We ran GGA-PBEsol on wurtzite LiCl ((0001)-plane biaxial strain: -2.4%) and found that its static dielectric constant is 4. When unstrained LiCl (rock salt, Fm-3m) is measured, the static permittivity is 11.86.